Calculated properties

compound & symmetry & case & theory & result \\
\hline
NiCo$_4$Fe$_5$ & P4/mmm, #123 & substitutional Cu on the Fe site (next to 8 Co), 20% Cu & GGA-PBEsol & lattice constant a 2.831 Å; mean dopant–neighbour distance over the 8 closest atoms 2.452 Å; volumetric strain based on volume per atom -0.346 % \\
GeSi$_2$C$_2$Sn & P3m1, #156 & - & GGA-PBE & lattice constant a 3.526 Å; c lattice constant 8.829 Å; ρ$_{calc}$ 4.743 g/cc; mean nearest-neighbour (NN) spacing 2.007 Å; shortest nearest-neighbor distance 1.873 Å \\